DFT results

atomic Al adsorbed on Al/Sc-terminated Al3Sc(111) precovered with 16.4 Al per nm², periodic surface cell of 1.16 square nanometres by rev-vdW-DF2 (remark: the surface itself rearranges; the layer rearranges into a lower form than its reference; an adsorbed state may be short-lived) => nearest-neighbour distance from adsorbate Al to surface Al 2.67 angstrom
surface-bound Al(CH₃)Cl on aluminum-terminated θ-CuAl₂(001) by rev-vdW-DF2 => nearest-neighbour distance from adsorbate Al to surface Al 2.61 angstrom, nearest-neighbour Cl_ads–Al_surf distance 2.38 angstrom, length of the Al–C bond in the adsorbed state 1.97 angstrom, length of the C–H bond in the adsorbed state 1.10 angstrom, length of the Al–Cl bond in the adsorbed state 2.34 angstrom